Computed values

PBEsol+DMFT predicts that a two-dimensional crystal of Ca2MnI6 (space group #148) (number of layers: 1) has a largest lasting moment of a d shell in the paramagnet of 4.875 μB and a largest instantaneous moment of a d shell of 4.888 μB.

PBEsol+DMFT predicts that Co7Cu (space group #225) has a largest lasting moment of a d shell in the paramagnet of 0.914 μB and a largest instantaneous moment of a d shell of 1.644 μB.

PBEsol+DMFT gives N substituting for O (next to 2 H) in H2FePO5 (space group C2/c) (3.33% N) (remark: not the ground state) a largest lasting moment of a d shell in the paramagnet of 4.732 μB and a largest instantaneous moment of a d shell of 4.757 μB.

PBEsol+DMFT gives Re at the Mo position (Re_Mo) in ZrWMo2S8 (space group #187) (site fraction 1/6) a largest lasting moment of a d shell in the paramagnet of 0.126 μB and a largest instantaneous moment of a d shell of 1.739 μB.